A surface O atom (bonded to Si, and to Hf of the adsorbate; 0.2 Å above the adsorbate-free surface's top heavy atom) beside the adsorbed product of the step O-H* + Hf(MeCp)2Me(OMe) → O-Hf(MeCp)2Me* + MeOH on (101) face of alpha-cristobalite SiO2 carrying 4.9 hydroxyls per square nanometre as single silanols (adsorbate coverage of 0.61 per nm²) was studied in HSE06 ΔSCF on r2SCAN+rVV10 geometries (remark: its lab check passed, but had no case like this; the product may have lower forms), where its O 1s binding energy (referenced to the vacuum level of the adsorbate-free surface, calibrated to one measured line) equals 536.38 eV and its O 1s binding energy shift relative to the substrate peak equals -1.57 eV.
A surface Ru atom (bonded to 9 Ru, and to F of the adsorbate; 1.2 Å below the adsorbate-free surface's top heavy atom) beside reacted CF2 (split into CF (on Ru) and F (on Ru)) on (2×2)-O_hcp/Ru(0001) at θ_O = 0.25 (adsorbate coverage of 0.99 per nm²) was studied in r2SCAN ΔSCF on r2SCAN+rVV10 geometries (remark: its lab check passed, but had no case like this; other products may be lower), where its binding energy of the Ru 3d5/2 photoemission line (zero at the Fermi level, calibrated using one measured line) equals 279.76 eV, its Ru 3d5/2 binding energy shift relative to the substrate peak equals -0.23 eV, its initial-state term of ΔEB(Ru 3d5/2) relative to the substrate line equals -0.16 eV and its Ru 3d5/2 XPS shift due to final-state effects, measured from the substrate's own peak equals -0.07 eV.
regular Si–Si bond near the Si(001)/SiO2 interface (0.2 Å into the amorphous SiO2 from interface 2, total charge 0, reaction: Si-Si + HF → Si-F + H-Si) was studied in HISS (remark: one path at one site in one model; more than one step, with one saddle converged; not checked against measurements), where its forward activation energy equals 1.10 eV and its reverse energy barrier equals 2.33 eV.
Within RPBE//rev-vdW-DF2, the reaction CH3NC* + O* → CH2NC* + OH* on the Cu(111) surface is found to have an activation barrier from reactants adsorbed at infinite separation of 0.72 eV.
Within harmonic transition-state theory on r2SCAN+rVV10//rev-vdW-DF2, the surface reaction SiH3N(C(CH3)(NCH3))(CH3)(ads) → Me-amd(ads) + SiH3(ads) on NiSi2(111) (Si termination) (Me-amd: N,N'-dimethylacetamidinate) (remark: the same calculation in rev-vdW-DF2 missed its lab check on barriers; it probably has a faster way to split) is found to have a base-10 logarithm of the forward reaction rate constant in s⁻¹ at 200 °C of 8.4, a base-10 logarithm of the forward reaction rate constant in s⁻¹ at 300 °C of 9.1, a base-10 logarithm of the forward reaction rate constant in s⁻¹ at 400 °C of 9.5, a log10 of the reverse rate constant in s⁻¹ at 300 °C, per site at unit coverages of 0.4 and a log10 of the reaction probability per gas-surface collision at 300 °C of -0.3.
4H-SiC (P63mc) with a substitutional Ge concentration of 1.3×10²¹/cm³ (2.78% of Si lattice sites) (dopants: neutral and periodic, site: hexagonal, neighbors: 4 C, lattice: undoped r2SCAN, site symmetry: 3m, SOC: off) was studied in r²SCAN (remark: not checked against measurements; another form is close in energy, and other methods may prefer it), where its zone-folding-corrected conduction-band group velocity relative to the undoped band's, at the Fermi level that one electron per dopant would give equals 1, its fraction of spectral weight remaining in the unfolded conduction band at the one-electron-per-dopant filling level equals 98 %, its proportion of conduction-band wavefunction weight on Ge sites at EF assuming one electron per dopant equals 1.5 % and its projection of the pristine host conduction band onto the atom the dopant replaces, at the Fermi energy assuming one electron per dopant equals 1.9 %.
the reaction of [Sb(OH)3] with C2H2O4 in water to give [Sb(C2O4)(OH)(H2O)] and H2O (ligand, in any protonation state: oxalate) was studied in ωB97M-V/SMD//B3LYP-D4 with 12 explicit outer waters plus a DLPNO-CCSD(T) correction found without them (remark: not checked against measurements, and ωB97M-V/SMD's mean absolute error on binding constants is 1.8 log units), where its log_10 K (25 °C) equals 6.3.
A Zn atom (bonded to 4 O; to 5 O without the defect; 2.25 Å from the defect) at an O vacancy holding one H (charge +1; as H on metal; the missing O was bonded to 2 In and 2 Zn; nearest metals In at 2.0 Å, Zn at 2.2 Å, In at 2.3 Å, Zn at 2.6 Å and In at 3.4 Å) in amorphous In-Ga-Zn oxide (In:Ga:Zn = 4:2:3) was studied in r²SCAN (remark: such values missed their lab check; a learned potential made the glass; the sign means little, as η is near 1), where its ⁶⁷Zn C_Q equals -12.2 MHz and its EFG asymmetry parameter η equals 0.97.
near-interfacial H_i defect in an a-Al2O3/a-InGaZn4O7 stack (d = 4.4 Å from interface 2 into a-InGaZn4O7, bonding: 1 O (q = +1), 1 In + 1 Zn (q = -1)) was studied in TASK (remark: one site in one model; the glass itself may hold the carrier; its depth differs with its charge; the same calculation in HSE06 missed its lab check), where its thermodynamic charge-state transition energy (+1/-1) measured from the valence band top of amorphous InGaZn4O7 equals 2.12 eV.
An O atom (bonded to 2 Ga and 1 Zn; 3.43 Å from the defect) at an O vacancy holding one H (charge +1; as H on metal; the missing O was bonded to 3 Ga; nearest metals Ga at 1.8 Å, Ga at 2.3 Å, Ga at 2.8 Å, Ga at 3.0 Å and Ga at 3.1 Å) in amorphous indium gallium zinc oxide with an atomic ratio of In:Ga:Zn = 1:4:1 was studied in HSE06 on r2SCAN geometries (remark: such values missed their lab check; a learned potential made the glass), where its ¹⁷O quadrupole coupling constant (C_Q) equals 5.27 MHz.
Within r2SCAN with HSE06 band edges + a hydrogenic model with r2SCAN's band mass, an As_Si center in 4H-carborundum (Wyckoff 2a site, 4-fold coordinated by C, mean neighbour distance 1.88 Å) (remark: the host's gap may be too narrow; this method missed its lab check) is found to have a transition level ε(+1/0) measured from the VBM of 3.09 eV and a transition level ε(+1/0) measured down from the CBM of 0.05 eV. Experimentally, SiC (4H, P63mc) has a defect level below the conduction band of 127 meV (for As, donor, cubic site) and a defect level below the conduction band of 67 meV (for As, donor, hexagonal site, Hall effect).
Within rev-vdW-DF2, splitting of CH2NH* into co-products CH2* and NH* on the (0001) face of cobalt is found to have a dTS(C-N), breaking bond of 1.86 angstrom, a TS imaginary mode frequency with a frozen slab (absolute value) of 578 cm⁻¹, a Bader charge on the adsorbate in the transition state (net) of -0.83 e and an E_ZPE(TS) − E_ZPE(IS) of -0.10 eV.
Within HISS, an interstitial O2 molecule in 2:1:3 amorphous In-Ga-Zn oxide (ratio In:Ga:Zn) (at the edge of a void, where it stays an S = 1 O2 molecule at net charge 0, neither O attached to a metal atom) (remark: a learned potential made the glass; not checked against measurements, and a related check on crystals missed; one site in one model) is found to have a transition level ε(0/-2) measured down from the CBM of 0.86 eV, a transition level ε(0/-1) measured down from the CBM of 0.69 eV and a transition level ε(-1/-2) measured down from the CBM of 1.04 eV.
Within PBEsol on r2SCAN geometries, the (0001) stacking fault in vanadium disilicide (P6_222) (R = 1/6[2-1-10]) (remark: the same calculation in r2SCAN missed its lab check) is found to have a fault energy per unit area of 330 mJ/m².
Within PBEsol + harmonic transition-state theory on rescaled r2SCAN geometries and vibrations, oxygen interstitial migration in aluminium (Fm-3m) (P_H2O = P_H2 = 1 bar, hypothetical dilute solution with compound formation suppressed) (remark: the same calculation in r2SCAN missed its lab check on diffusivities; beyond the dilute limit, so only a formal value) is found to have a log₁₀ of the permeability Φ (atoms m⁻¹ s⁻¹) at 100 °C of 20.1, a log₁₀ of the permeability Φ (atoms m⁻¹ s⁻¹) at 400 °C of 20.5 and a log₁₀ of the permeability Φ (atoms m⁻¹ s⁻¹) at 800 °C of 20.9.
the aqueous half-reaction [MoF(OH)4(H2O)]⁻ + H⁺ + e⁻ ⇌ [MoF(OH)3(H2O)2]⁻ was studied in r2SCAN-D4/SMD//B3LYP-D4 with 12 explicit outer waters (remark: the method's mean absolute error on like measurements is 0.30 V), where its E⁰ vs. standard hydrogen electrode equals -0.28 V.